Simulation summary

CsK₂LiGe₂Si₂ (Pnma); HSE06; theoretical band gap 1.9 eV
Ca₂OSe (Pmmn); r2SCAN; theoretical band gap 2.7 eV
Hf4FeC3 (P63/mmc); r2SCAN; theoretical band gap 0.0 eV
KBa2Be2(BC4O12)(CO3)2 (C2); HSE06; theoretical band gap 7.1 eV
GeSe₂S (Pna2₁); HSEsol; theoretical band gap 2.5 eV
ZnTiN2 (P3m1); r2SCAN; theoretical band gap 1.4 eV
TaBeB (P-6m2); r2SCAN; theoretical band gap 0.0 eV
GeTeSe (P2/m); r2SCAN+rVV10; theoretical band gap 0.0 eV
NaPbTe (P3̄m1); HSE06 with spin-orbit coupling; theoretical band gap 0.5 eV
Fe8Rh7Ag (Pm-3m); r2SCAN; theoretical band gap 0.0 eV
ZrNbWN5 (Cmc21); r2SCAN; theoretical band gap 1.2 eV
LuAlB₂O₆ (C2/c); DD-RSH-CAM with spin-orbit coupling; theoretical band gap 9.9 eV
Cs₉Au₇Sn₂ (P4̄2m); HSE06; theoretical band gap 0.4 eV
BeGeW₂Te₆ (Cmmm); r2SCAN+rVV10; theoretical band gap 0.0 eV
SrGa₂TiO₆ (C2/c), spin-paired calculation; r2SCAN; theoretical band gap 3.7 eV
Mg2Si2AsP3 (C2); HSE06; theoretical band gap 1.9 eV
BaZr₂F₁₀ (C2/c); r2SCAN; theoretical band gap 6.8 eV
Mo26Si (Im-3m), no spin; r2SCAN; theoretical band gap 0.0 eV
Ir₂PdGe (Pmc2₁); r2SCAN; theoretical band gap 0.0 eV
Ca₂MnV₃O₆ (C2/m); HSE06; theoretical band gap 2.6 eV
Nb₂Fe₃Sn (P6₃/mmc); r2SCAN; theoretical band gap 0.0 eV
Al₃VO₇ (R3); DD-r2SCANH; theoretical band gap 4.8 eV
YCoSi (P6₃/mmc); r2SCAN; theoretical band gap 0.0 eV
ZrOs₃ (Pm3̄m); r2SCAN; theoretical band gap 0.0 eV
La₄AsO₂ (R3̄m); r2SCAN+rVV10; theoretical band gap 0.0 eV
FrBiPo₂ (R3̄m); HSE06; theoretical band gap 0.8 eV
ZrIr4Zn (P4/mmm); r2SCAN; theoretical band gap 0.0 eV
chromium(II) selenide (CrSe) (P4/nmm); r2SCAN+rVV10; theoretical band gap 0.0 eV
YSiBO₅ (C2/c); DD-RSH-CAM with spin-orbit coupling; theoretical band gap 9.3 eV
Fr₃SbTe₄ (I4̄3m); HSE06; theoretical band gap 1.6 eV
W₆Ge (Cmcm); r2SCAN; theoretical band gap 0.0 eV
Ca₄HfAs₄ (C2/m); r2SCAN; theoretical band gap 0.0 eV